Simulation summary

r2SCAN+rVV10 with HSE06 band edges run on cubic BeS(110) with an α-Ga(111) overlayer (remark: this method failed a lab check: a barrier's change between two metals on one substrate) finished: Ec − EF at the interface = 1.44 eV, EF − Ev at the interface = 2.64 eV
r2SCAN+rVV10 run on F-43m AlP(110) on P21/c Ba2TiO4(10-1) finished: W_sep = 1.27 J/m², shortest nearest-neighbor distance across the interface = 1.77 Å, interface dipole Δ = 2.01 eV